DFT results

DFT (r2SCAN) gives tetragonal Pd7AuP2 in I4/mmm a ⟨ε2^inter⟩ (800–2500 nm) of 36.
DFT (r2SCAN) gives Sc2MnNi9 in P4/mmm a ⟨ε2^inter⟩ (800–2500 nm) of 36.
DFT (r2SCAN) predicts that tetragonal Hf4TiRu5 in P4/mmm has a ⟨ε2^inter⟩ (800–2500 nm) of 24.
DFT (r2SCAN) predicts that ZrAgInGa in Pmmm has a ⟨ε2^inter⟩ (800–2500 nm) of 21.
DFT (r2SCAN) gives orthorhombic ScZr2NiAu2Al3 in Amm2 a ⟨ε2^inter⟩ (800–2500 nm) of 39.
DFT (r2SCAN) predicts that trigonal Zr4Al2CN in P-3m1 has a ⟨ε2^inter⟩ (800–2500 nm) of 25.
r2SCAN+rVV10 gives tetragonal Ag3TeS4 in I-42m a ⟨ε2^inter⟩ (800–2500 nm) of 4.4.
DFT (r2SCAN) predicts that rhombohedral Zr3N in R-3c has a ⟨ε2^inter⟩ (800–2500 nm) of 30.